Task: estimate the ωB97X-D3(BJ) result for gas-phase CH3OH activation by Ru(C6H6) through oxidative addition to yield RuH(C6H6)(CH3O).
Answer: Hirshfeld charge on Ru in the product 0.35 e

Task: estimate the ωB97X-D3(BJ) result for the gas-phase reaction Ru(C2H5)Cp(CO)2 + cyclo[CH2SiH2CH2SiH2] → Ru(CH2SiH2CH2SiH2CH2CH3)Cp(CO)2 (second reactant: a molecular model of a carbosilane ring of two Si; surface modeled: a low-k organosilicate).
Answer: Hirshfeld charge on Ru in the product 0.34 e and Hirshfeld charge q(Si) at the product's reaction site 0.32 e